Computed values

r2SCAN gives Zr2InN (space group P63/mmc) a ΔSC of 0.083 meV, a London length λL of 63 nm, a ξ of 850 nm, a Sommerfeld constant γ including the electron-phonon factor (1 + λ) of 5.5 mJ/(K² mol of formula units), a density of states at the Fermi level for both spins of 0.41 per eV per atom and a plasma frequency ωp of 3.7 eV. r2SCAN gives Ba₂EuNbO₆ (barium europium niobium oxide) (space group #15) an rms displacement u_rms of Ba along [100] at T = 298 K of 0.093 Å, an rms vibrational amplitude of Ba in the b direction at 298 K of 0.100 Å, an rms displacement of Ba along c at 298 K of 0.092 Å, an rms displacement u_rms of Eu along [100] at T = 298 K of 0.066 Å, an rms vibrational amplitude of Eu in the b direction at 298 K of 0.068 Å and an rms displacement of Eu along c at 298 K of 0.065 Å.